Calculated properties

TlCrGeSeS3 in P-1, (0 0 1) facet by r2SCAN meta-GGA → ionization potential 5.12 eV
TiB2O5 in Pbcn, (111) surface by r2SCAN meta-GGA → ionization potential 8.02 eV
SnNb2O6 (tin niobate) in C2/c, (1 0 0) facet by r2SCAN meta-GGA → ionization potential 5.45 eV
Ti2SnO5 in Cmcm, (0 1 0) facet by r2SCAN meta-GGA → ionization potential 5.62 eV
T′-La2CuO4 in I4/mmm, (103) surface by r2SCAN+U+rVV10 → ionization potential 5.50 eV
LaAsS in Pnma, (001) surface by r2SCAN meta-GGA → ionization potential 5.20 eV
MoSiO5 in P4/n, (0 0 1) facet by r2SCAN+U+rVV10 → ionization potential 7.62 eV
CsNa2VS4 in I-42m, (1 0 1) facet by r2SCAN meta-GGA → ionization potential 4.39 eV